First-principles data

## Ti₂WZn in P4/mmm, no. 123
r2SCAN results
mean atoms-in-molecules (AIM) basin volume for Ti: 10.8 Å³
mean atoms-in-molecules (AIM) basin volume for W: 22.6 Å³
mean atoms-in-molecules (AIM) basin volume for Zn: 18.8 Å³

## ZnVF₆ in C2/m, no. 12
r2SCAN+U results
mean atoms-in-molecules (AIM) basin volume for Zn: 8.4 Å³
mean atoms-in-molecules (AIM) basin volume for V: 6.5 Å³
mean atoms-in-molecules (AIM) basin volume for F: 14.5 Å³

## Mn2Ga2S5 in P-3m1
r2SCAN+rVV10 results
mean atoms-in-molecules (AIM) basin volume for Mn: 11.0 Å³
mean atoms-in-molecules (AIM) basin volume for Ga: 12.7 Å³
mean atoms-in-molecules (AIM) basin volume for S: 26.1 Å³

## AgBiTe₂ in R-3m, no. 166
r2SCAN+rVV10 results
mean atoms-in-molecules (AIM) basin volume for Ag: 20.9 Å³
mean atoms-in-molecules (AIM) basin volume for Bi: 26.7 Å³
mean atoms-in-molecules (AIM) basin volume for Te: 34.2 Å³

## Y₅SnTe₅ in C2/m, no. 12
r2SCAN+rVV10 results
mean atoms-in-molecules (AIM) basin volume for Y: 16.8 Å³
mean atoms-in-molecules (AIM) basin volume for Sn: 42.5 Å³
mean atoms-in-molecules (AIM) basin volume for Te: 44.1 Å³

## Co₅PdSe₈ in F-43m, no. 216
r2SCAN results
mean atoms-in-molecules (AIM) basin volume for Co: 11.1 Å³
mean atoms-in-molecules (AIM) basin volume for Pd: 20.9 Å³
mean atoms-in-molecules (AIM) basin volume for Se: 21.8 Å³

## CaYRh2Zn in Imm2
r2SCAN results
mean atoms-in-molecules (AIM) basin volume for Ca: 13.2 Å³
mean atoms-in-molecules (AIM) basin volume for Y: 16.3 Å³
mean atoms-in-molecules (AIM) basin volume for Rh: 25.9 Å³
mean atoms-in-molecules (AIM) basin volume for Zn: 17.8 Å³

## Mn₂TiS₄ in Imma, no. 74
r2SCAN results
mean atoms-in-molecules (AIM) basin volume for Mn: 12.4 Å³
mean atoms-in-molecules (AIM) basin volume for Ti: 9.1 Å³
mean atoms-in-molecules (AIM) basin volume for S: 25.5 Å³

## SrMg₂CrH₈ in P-3m1, no. 164
r2SCAN results
mean atoms-in-molecules (AIM) basin volume for Sr: 19.1 Å³
mean atoms-in-molecules (AIM) basin volume for Mg: 5.8 Å³
mean atoms-in-molecules (AIM) basin volume for Cr: 11.1 Å³
mean atoms-in-molecules (AIM) basin volume for H: 10.1 Å³

## Mg₅PdZn₄ in P4/mmm, no. 123
r2SCAN results
mean atoms-in-molecules (AIM) basin volume for Mg: 6.2 Å³
mean atoms-in-molecules (AIM) basin volume for Pd: 28.0 Å³
mean atoms-in-molecules (AIM) basin volume for Zn: 27.8 Å³

## NaMg4(AsO4)3 in I-42d
r2SCAN results
mean atoms-in-molecules (AIM) basin volume for Na: 7.7 Å³
mean atoms-in-molecules (AIM) basin volume for Mg: 4.7 Å³
mean atoms-in-molecules (AIM) basin volume for As: 7.5 Å³
mean atoms-in-molecules (AIM) basin volume for O: 14.4 Å³

## Ba₂AuSi₃ in Fmmm, no. 69
r2SCAN results
mean atoms-in-molecules (AIM) basin volume for Ba: 27.4 Å³
mean atoms-in-molecules (AIM) basin volume for Au: 29.8 Å³
mean atoms-in-molecules (AIM) basin volume for Si: 24.3 Å³

## NaInUCl₆ in P-31c, no. 163
r2SCAN+U results
mean atoms-in-molecules (AIM) basin volume for Na: 9.3 Å³
mean atoms-in-molecules (AIM) basin volume for In: 32.8 Å³
mean atoms-in-molecules (AIM) basin volume for U: 19.1 Å³
mean atoms-in-molecules (AIM) basin volume for Cl: 36.5 Å³

## Cd₂Ga₃CrO₈ in R-3m, no. 166
r2SCAN+U results
mean atoms-in-molecules (AIM) basin volume for Cd: 16.2 Å³
mean atoms-in-molecules (AIM) basin volume for Ga: 7.3 Å³
mean atoms-in-molecules (AIM) basin volume for Cr: 8.1 Å³
mean atoms-in-molecules (AIM) basin volume for O: 12.2 Å³

## SrCuCr₂O₈ in P-1, no. 2
r2SCAN+U results
mean atoms-in-molecules (AIM) basin volume for Sr: 17.4 Å³
mean atoms-in-molecules (AIM) basin volume for Cu: 8.9 Å³
mean atoms-in-molecules (AIM) basin volume for Cr: 7.0 Å³
mean atoms-in-molecules (AIM) basin volume for O: 13.7 Å³

## Ru(HF₂)F₄ in P-1, no. 2
r2SCAN+rVV10 results
mean atoms-in-molecules (AIM) basin volume for Ru: 9.4 Å³
mean atoms-in-molecules (AIM) basin volume for H: 0.8 Å³
mean atoms-in-molecules (AIM) basin volume for F: 13.8 Å³